Computed values

formula  space group  case  functional  remark  result
am-In2O3  -  In atom (bonded to 5 O; to 6 O without the defect; 2.65 Å from the defect) at an O vacancy holding one H (charge +1; as H on metal; the missing O was bonded to 3 In; nearest metals In at 2.3 Å, In at 2.7 Å, In at 2.8 Å, In at 2.8 Å and In at 3.6 Å)  HSE06 on r2SCAN geometries  such values missed their lab check, which had only other elements; a learned potential made the glass  ¹¹⁵In NQCC (C_Q) 319 MHz
the reaction cyclo[CH2CHCHCHCHCH]* → C6H6* + H* on Ir(211)  -  -  harmonic transition-state theory on RPBE//rev-vdW-DF2  -  log₁₀ of the forward rate constant k_f (s⁻¹) at 200 °C 7.7; log₁₀ of the forward rate constant k_f (s⁻¹) at 300 °C 8.8; log₁₀ of the forward rate constant k_f (s⁻¹) at 400 °C 9.6; log10 of the reverse reaction rate per site in s⁻¹ at unit coverages and 300 °C 4.4
Si2N2O  Cmc21  C on N's site next to C on N's site, charge +2, C1 symmetry, local vibrational mode: the highest of 2, shared by the defect's C and C  PBEsol at r2SCAN's lattice  its lab check passed, but had no case like this; the structure may be metastable in r2SCAN; may lie within the host's longitudinal optical band  harmonic frequency 1284 cm⁻¹
wurtzite Al0.67Sc0.33N with Ga on 16.7% of the cation sites  -  (0001) film at -2% biaxial strain, one quasi-random Al24Sc16Ga8N48 cell, single domain  r2SCAN  the same calculation in r2SCAN+rVV10 missed its lab check  d33,f along the film normal 5.65 pm/V
clean Si(100)-p(2×2) with buckled dimers  -  one impact of a neutral 50 eV Ar atom, incident at 55° from the normal, on a line that passes 0.80 Å from Si at the top and 1.31 Å from Si 1.4 Å below the top, slab at 0 K, depths below the host's highest atom, negative above it  r2SCAN molecular dynamics  one trajectory, not a mean  depth of the impinging particle after 0.8 fs of simulation time -2.63 angstrom; depth of the impinging particle after 5 fs of simulation time -2.25 angstrom; depth of the impinging particle after 9.2 fs of simulation time -1.88 angstrom; depth of the impinging particle after 13.5 fs of simulation time -1.51 angstrom; depth of the impinging particle after 18 fs of simulation time -1.17 angstrom; depth of the impinging particle after 19 fs of simulation time -1.11 angstrom
amorphous indium gallium oxide (1:5 In:Ga) with one O replaced by Cl  -  at an O site originally bonded to Ga at 1.87 Å, Ga at 1.91 Å, Ga at 1.92 Å  r2SCAN  a learned potential made the glass; not checked against measurements; one site in one model  ΔE for filling V_O with ½Cl2 (q = 0 → +1, E_F = E_CBM, negative if favorable) -1.92 eV; ΔE for filling V_O with ½Cl2 (q = +2 → +1, E_F = E_CBM, negative if favorable) -1.24 eV
amorphous In-Ga-Zn oxide (In:Ga:Zn = 5:1:3)  -  Zn atom (bonded to 4 O; 3.53 Å from the defect) at an O vacancy holding one H (charge +1; as H on metal; the missing O was bonded to 1 Ga and 2 Zn; nearest metals Ga at 1.9 Å, Zn at 2.0 Å, Zn at 2.3 Å, In at 3.0 Å and Ga at 3.4 Å)  r2SCAN  such values missed their lab check; a learned potential made the glass  ⁶⁷Zn NMR quadrupolar coupling parameter C_Q 40.1 MHz; asymmetry η_Q of the quadrupole coupling tensor 0.41
amorphous HfO2 surface with an OH density of 6.7 nm⁻²  -  (cyclopentadienyl)tris(dimethylamido)hafnium adsorbed on a full inhibitor layer of butylamine (bound by BuNH2 + OH* → C4H10N* + H2O; 4.2 per nm²), less one molecule per cell,, 1.19 nm² cell  ωB97M-V//r2SCAN+rVV10  not checked against measurements; one patch of a glass that a learned potential made  adsorption energy for molecular (undissociated) adsorption, negative if favorable -0.94 eV
SiOC(CH3)(CHC(CH3)(O)) on Mo(110)  -  -  rev-vdW-DF2  some starts fell apart, so it may be short-lived  shortest C-Mo distance (adsorbate C, surface Mo) 2.22 angstrom; shortest O-Mo distance (adsorbate O, surface Mo) 2.17 angstrom; shortest Si-Mo distance (adsorbate Si, surface Mo) 2.49 angstrom; max. C-C bond length (adsorbate) 1.51 angstrom; length of the longest C-O bond within the adsorbed species 1.45 angstrom; O–Si bond length in the adsorbate 1.99 angstrom
sphalerite SeZn  -  nickel substitutional on zinc, net spin 2 μB at charge 0 and 1 μB at charge -1  r2SCAN  from an extrapolated curve; such barriers missed their lab check, and real ones can be far lower  classical barrier to hole trapping by the defect in charge state -1, from configuration-coordinate curves 2.29 eV
gas-phase reaction Al(CH2CHCH2)(CH3)2 → AlH(CH3)2 + CH2CCH2  -  -  optB88-vdW//PBE0-D3(BJ)  the same calculation in ωB97M-V missed its lab check on main-group barriers; a bond opens before this saddle, over an unknown barrier  Eyring activation enthalpy at 298 K (single step) 159.9 kJ mol⁻¹
bare ruthenium(0001)  -  reaction [C2H5O]* + Ru(PhEt)(Et-chd) → [C2H5O]Ru(PhEt)* + Et-chd (Ru(PhEt)(Et-chd) = (1-ethyl-1,4-cyclohexadiene)(ethylbenzene)ruthenium) at a full inhibitor layer of ethanol (bound by EtOH → C2H5O* + ½ H2; 5.7 per nm²), 1.57 nm² cell, gas at 10 Pa  transition-state theory on optB88-vdW//r2SCAN+rVV10  not checked against measurements; from a constrained structure, not a true saddle; the products lie above the transition state; with estimated vibrations  activation energy for reaction out of the adsorbed state from the Arrhenius equation at 250 °C 2.15 eV; log10 of the rate constant from the adsorbed state in s⁻¹ at 250 °C -5.7; log10 of the reactive sticking coefficient at 250 °C -27.8
ligand-exchange equilibrium [VOF3(OH)(H2O)]⁻ + HF ⇌ [VOF4(H2O)]⁻ + H2O in water  -  -  PBE0-D3(BJ)/SMD//B3LYP-D4 with no outer waters  not checked against measurements, and ωB97M-V/SMD's mean absolute error on binding constants is 8.1 log units  log K value for the reaction at 25 °C 6.7
Si dangling bond with two Ge back bonds and one O back bond near the interface between a HfO2/SiO2 stack and Si0.75Ge0.25(001) strained to the Si lattice constant  -  0.4 Å into the Si0.75Ge0.25 from interface 4, the lower (001) face of Si0.75Ge0.25 against SiO2, total charge 0, reaction: Si-H → bare Si + H in a nearby bond  RPBE  one path at one site in one model; the bonds that change differ from those named; the same calculation in HSE06 missed its lab check  forward activation energy 2.58 eV; barrier height for the reverse reaction 1.07 eV; ΔE = E_final − E_initial 1.51 eV
wurtzite OZn  P63mc, hexagonal  niobium substitutional on zinc  DD-RSH-CAM  -  emission FWHM at room temperature for hole capture in charge state +2 0.81 eV
wurtzite GaN with Sc on 8.33% of the cation sites  -  (0001) film at -3% biaxial strain, one quasi-random Ga44Sc4N48 cell, uniform polarization reversal through the layered hexagonal structure  r2SCAN  not checked against measurements  activation barrier for ferroelectric switching 630.7 meV per formula unit; reaction energy of polarization switching, E_final − E_initial, without dopant rearrangement -0.1 meV per formula unit
gas-phase dissociation SiH(vinyl) → Si(vinyl) + H  -  -  CCSD(T)//ωB97X-D3(BJ)  not checked against measurements  BDE at 0 K 3.23 eV
isolated neutral Ti–Sr diatomic system  -  lowest electronic state found, the interaction energy over the bare nuclei's repulsion  scalar-relativistic r2SCAN  not checked against measurements; r2SCAN's free Ti atom has a configuration that isn't the lowest in CCSD(T)  screening function at r = 1.5 Å 0.00205; screening function at r = 1.6 Å 0.00145; screening function at r = 1.8 Å 0.000715; screening function at r = 2 Å 0.000317; screening function at r = 2.2 Å 0.000111; screening function at r = 2.4 Å -5.2e-06
polar orthorhombic ZrO2 (space group 29) with cation-site Ca at 3.12% and compensating O vacancies on 1.56% of the O sublattice  -  (001) film at -2% biaxial strain, one quasi-random Zr31CaO63 cell, uniform polarization reversal with the polar and spacer layers swapping roles  LDA  not checked against measurements  activation barrier for ferroelectric switching 40.3 meV per formula unit; reaction energy of polarization switching, E_final − E_initial, without dopant rearrangement 25.1 meV per formula unit; P_s along c (ΔP/2) 56.0 μC/cm²
rutile TiO2  P42/mnm  vacancy of Ti, charge -3, spin 1/2, about C1 symmetry, nucleus: O with 3 Ti at 1.93 to 2.01 Å, 2.66 Å from the atom with the most spin  HSE06  this charge is never the stable one  ¹⁷O A-tensor eigenvalue of smallest magnitude -0.93 MHz; intermediate-magnitude principal value of the ¹⁷O hyperfine tensor -1.27 MHz; ¹⁷O HFC principal value A_ii (greatest in magnitude) -11.9 MHz; core-polarization contribution to the ¹⁷O isotropic hyperfine coupling constant 2.85 MHz
the gas-phase dissociation TaHCl2⁻ → TaHCl⁻ + Cl  -  -  ωB97M-V//ωB97X-D3(BJ)  not checked against measurements; a ground state's spin is unsure  D(0 K) 4.92 eV
surface reaction NH_ad → H_ad + N_ad on Rh(111) in the presence of 4.0 preadsorbed C per nm²  -  1.01 nm² cell  RPBE//rev-vdW-DF2  the layer rearranges into a higher form than its reference, and a lower one may exist  forward activation barrier from the adsorbed reactant 1.24 eV
isolated Cl2 molecule on defect-free, free-standing hexagonal bilayer SiO2  -  in its physisorption well  r2SCAN+rVV10  -  theoretical electronic bandgap at the Gamma point (periodic sheet, 84 atoms) 3.55 eV
polar orthorhombic HfO2 (space group 29) with cation-site Ca at 3.12% and compensating O vacancies on 1.56% of the O sublattice  -  (111) film at +2% biaxial strain, one quasi-random Hf31CaO63 cell, single domain, axis 1 the long one and 3 along the polarization as counted from fluorite  PBEsol  not checked against measurements  d33,f along the film normal -0.26 pm/V